DFT results

| compound | space group | system | method | remark | result |
|---|---|---|---|---|---|
| SrCuAs | P63/mmc | Zn substituting for Cu, 1 in 8 | r2SCAN meta-GGA | - | lattice parameter a 4.228 angstrom; lattice parameter c 8.726 angstrom; ⟨dNN⟩ (dopant site, 3-fold coordination) 2.474 angstrom; per-atom volume change ΔV/V0 0.959 % |
| Sc2IrAl | Fm-3m | - | GAM | - | DOS near EF (about ±0.4 eV) 0.477 states/eV per atom |
| Na2NiFeF7 | Imma | Co substituting for Ni, 1 in 4 | DFT (PBEsol) | not the ground state | net spin magnetisation per cell 29 μB; highest spin magnetic moment among all atomic sites 3.993 μB |
| FeCo7Ni2 | P3m1 | Zn dopant on a Co site (site 3 of 7), 14.3% Zn doping | MGGAC | - | DOS near EF (about ±0.4 eV) 0.619 states/eV per atom; spin polarization near the Fermi level -56.17 %; highest spin magnetic moment among all atomic sites 2.806 μB |
| Ni2Cu3Al3 | P-62m | neutral Cu vacancy, 24-atom cell | r2SCAN meta-GGA | - | DOS near EF (about ±0.4 eV) 0.327 states/eV per atom |
| AgAlSeS | I212121 | - | optB86b-vdW | - | formation enthalpy -0.73 eV atom⁻¹ |
| PtAu5Cu6 | Immm | (001) surface, 11.8 Å film | r2SCAN meta-GGA | - | computed energy gap 0.00 eV |
| Zr3AlCN | P-3m1 | Hf dopant on a Zr site (next to 3 C), 1-in-18 replacement | HSE06 hybrid DFT | - | DOS near EF (about ±0.4 eV) 0.307 states/eV per atom |